Computed values

PBEsol predicts that randomly placed Mn atoms on Cu sites in Cu (Fm-3m) (2.9 per 100 lattice sites, begun with parallel moments) (remark: from only two cells) has a density of 9.25 g cm⁻³ and a volumetric strain with respect to the ideal crystal with an equal number of sites (error bar of at least 0.5 percentage points) of 0.9 %.
r2SCAN+rVV10 gives the etch step (*Si)(*SiH)SiBr2 + Br2(g) → (*Si)SiBr3 + *SiHBr (Br2 breaking the Si-Si chain bond; once the site has reacted with 1 HBr) on Si(110), with one H on each top Si atom (1.25 nm² cell) (remark: a ligand bridges two atoms, which the equation doesn't show) a product Si–Br bond length (shorter of the two newly formed bonds) of 2.44 Å and a new Si–Br bond length in the final state, longer of the two of 2.44 Å.